DFT results

## reaction of [VO2(OH)2]⁻ with C3H4O4 in water to give [VO2(C3H2O4)(H2O)]⁻ and H2O, ligand, in any protonation state: malonate
ωB97M-V/SMD//B3LYP-D4 with no outer waters results
remark: not checked against measurements, and ωB97M-V/SMD's mean absolute error on binding constants is 8.1 log units
common logarithm of the reaction equilibrium constant at 25 °C: 1.7
standard Gibbs free energy of reaction at 25 °C: -9.8 kJ/mol

## reaction of [B(OH)4]⁻ with C2H4O2 in water to give [B(C2H3O2)(OH)3]⁻ and H2O, ligand, in any protonation state: acetate
PBE0-D3(BJ)/SMD//B3LYP-D4 with no outer waters results
remark: not checked against measurements, and ωB97M-V/SMD's mean absolute error on binding constants is 8.1 log units
common logarithm of the reaction equilibrium constant at 25 °C: 2.9

## reaction [Zr(OH)4(H2O)2] + H4SiO4 ⇌ [Zr(H3SiO4)(OH)3(H2O)2] + H2O in aqueous solution, ligand, in any protonation state: silicate
ωB97M-V/C-PCM//B3LYP-D4 with no outer waters results
remark: not checked against measurements, and ωB97M-V/SMD's mean absolute error on binding constants is 8.1 log units
common logarithm of the reaction equilibrium constant at 25 °C: 4.5

## reaction [TaO(C2H4NO2)(OH)2(H2O)] + C2H5NO2 ⇌ [TaO(C2H4NO2)2(OH)(H2O)] + H2O in aqueous solution, ligand, in any protonation state: glycinate
ωB97M-V/SMD//B3LYP-D4 with no outer waters results
remark: not checked against measurements, and ωB97M-V/SMD's mean absolute error on binding constants is 8.1 log units
common logarithm of the reaction equilibrium constant at 25 °C: 2.4
standard Gibbs free energy of reaction at 25 °C: -13.9 kJ/mol

## reaction [Ge(OH)6]²⁻ + C4H6O6 ⇌ [Ge(C4H3O6)(OH)3]²⁻ + 3 H2O in aqueous solution, ligand, in any protonation state: L-tartrate
ωB97M-V/SMD//B3LYP-D4 with 12 explicit outer waters results
remark: not checked against measurements, and ωB97M-V/SMD's mean absolute error on binding constants is 1.8 log units
common logarithm of the reaction equilibrium constant at 25 °C: 17.4
standard Gibbs free energy of reaction at 25 °C: -99.2 kJ/mol

## reaction of [SiO(OH)3]⁻ with C6H6O2 in water to give [Si(C6H4O2)(OH)3]⁻ and H2O, ligand, in any protonation state: catecholate
LC-ωPBE-D3(BJ)/SMD//B3LYP-D4 with no outer waters results
remark: not checked against measurements, and ωB97M-V/SMD's mean absolute error on binding constants is 8.1 log units
common logarithm of the reaction equilibrium constant at 25 °C: 6.3

## reaction [Sn(OH)4(H2O)2] + C2H4O2 ⇌ [Sn(C2H3O2)(OH)3(H2O)2] + H2O in aqueous solution, ligand, in any protonation state: acetate
PBE0-D3(BJ)/SMD//B3LYP-D4 with no outer waters results
remark: not checked against measurements, and ωB97M-V/SMD's mean absolute error on binding constants is 8.1 log units
common logarithm of the reaction equilibrium constant at 25 °C: 2.6

## reaction [WO2(OH)2(H2O)2] + H4SiO4 ⇌ [WO2(H3SiO4)(OH)(H2O)2] + H2O in aqueous solution, ligand, in any protonation state: silicate
LC-ωPBE-D3(BJ)/SMD//B3LYP-D4 with no outer waters results
remark: not checked against measurements, and ωB97M-V/SMD's mean absolute error on binding constants is 8.1 log units
common logarithm of the reaction equilibrium constant at 25 °C: 2.2

## reaction [RuOF4(H2O)] + HF ⇌ [RuOF4(HF)] + H2O in aqueous solution
PBE0-D3(BJ)/SMD//B3LYP-D4 with no outer waters results
remark: not checked against measurements, and ωB97M-V/SMD's mean absolute error on binding constants is 8.1 log units
common logarithm of the reaction equilibrium constant at 25 °C: -9.1

## aqueous equilibrium [VO2(H2O)4]⁺ + Cl⁻ + H⁺ ⇌ [VOCl(OH)(H2O)3]⁺ + H2O
ωB97M-V/SMD//B3LYP-D4 with 12 explicit outer waters results
remark: not checked against measurements, and ωB97M-V/SMD's mean absolute error on binding constants is 1.8 log units
common logarithm of the reaction equilibrium constant at 25 °C: -5.2
standard Gibbs free energy of reaction at 25 °C: 29.7 kJ/mol

## reaction of [MoO2F3(H2O)]⁻ with HF in water to give [MoOF4(OH)]⁻ and H2O
ωB97M-V/SMD//B3LYP-D4 with no outer waters results
remark: not checked against measurements, and ωB97M-V/SMD's mean absolute error on binding constants is 8.1 log units
common logarithm of the reaction equilibrium constant at 25 °C: -4.0
standard Gibbs free energy of reaction at 25 °C: 22.6 kJ/mol

## reaction of [B(HO2)(OH)3]⁻ with H2O2 in water to give [B(HO2)2(OH)2]⁻ and H2O, ligand, in any protonation state: peroxide
ωB97M-V/SMD//B3LYP-D4 with no outer waters results
remark: not checked against measurements, and ωB97M-V/SMD's mean absolute error on binding constants is 8.1 log units
common logarithm of the reaction equilibrium constant at 25 °C: 0.9
standard Gibbs free energy of reaction at 25 °C: -4.9 kJ/mol